DFT results

HSE06 predicts that O_i near the a-HfO2/a-In2O3 interface (1.4 Å into the amorphous In2O3 from interface 1, bonded to 2 In + 1 O at charge +2, bonded to 4 In at charge -2) (remark: one site in one model; a metastable level; the glass itself may hold the carrier; its depth differs with its charge; this method missed its lab check; includes rebonding) has a vertical transition level relative to the a-In2O3 valence band maximum, q = +1 → 0 of 2.74 eV, a Franck-Condon shift in the final state of the +1 → 0 charge transition of 1.81 eV and a ΔQ = (Σ mi ΔR_i²)^½ between charge states +1 and 0 of 25.0 amu^½ Å.